DFT results

aqueous [Fe(C$_{2}$H$_{3}$N)(H$_{2}$O)$_{5}$]³⁺ ion, octahedral, sextet, ligand bound by 1 N; ligand, in any protonation state: acetonitrile; B3LYP-D4/C-PCM with 12 explicit outer waters (remark: a structure keeps a stray imaginary mode); Fe–N(ligand) distance (mean) 2.115 Å; d$_{avg}$(Fe–OH₂) 2.035 Å; number of hydrogen bonds donated to outer-sphere water molecules 10; hydrogen-bond number N$_{HB}$ (donor: outer waters, acceptor: solute) 2